Simulation summary

crystal; case; functional; remark; O 1s core-level binding energy shift relative to the O average in the defect-free film [eV]
amorphous In-Ga-Zn oxide (In:Ga:Zn = 1:2:1); "O atom (neighbours Ga at 1.82 Å (which has 3 O), Zn at 1.93 Å (4 O), In at 2.08 Å (5 O); 2.62 Å from the defect) at an O vacancy holding one H (charge +1; as H on metal; the missing O was bonded to 1 In and 2 Ga; nearest metals Ga at 1.8 Å, In at 1.9 Å, Ga at 2.2 Å, Ga at 3.6 Å and Ga at 3.7 Å)"; HSE06 ΔSCF on r2SCAN geometries; "not checked against measurements; a learned potential made the glass; includes a lasting rearrangement of the glass; without the cell's charged background, about 0.2 eV higher per unit of positive charge"; -0.15